Simulation summary

Crystal & Space group & Method & Calculated bandgap energy [eV] \\
\hline
Pb2GeTe4 & P21/m & PBEsol & 0.0 \\
monoclinic lead cadmium tin sulfide Pb2CdSn3S6 & C2/m & WC & 0.3 \\